First-principles data

HSE06 hybrid DFT run on AlN, B–Li complex (B_Al–Li_Al), charge 0, spin 1, about C1 symmetry, nucleus: Al with 4 N at 1.87 to 1.91 Å, 4.73 Å from the atom with the most spin (remark: the isotropic part lacks core polarization) finished: isotropic ²⁷Al hyperfine coupling a = -12.9 MHz, axial ²⁷Al hyperfine coupling b (A∥ = a + 2b) = 0.53 MHz
HSE06 hybrid DFT run on α-Al2O3 [No. 167], Mg–Y complex (Mg_Al–Y_Al), charge 0, spin 1/2, about C1 symmetry, nucleus: Al with 6 O at 1.80 to 1.99 Å, 1.97 Å from the atom with the most spin (remark: the isotropic part lacks core polarization) finished: isotropic ²⁷Al hyperfine coupling a = -15.7 MHz, axial ²⁷Al hyperfine coupling b (A∥ = a + 2b) = -0.53 MHz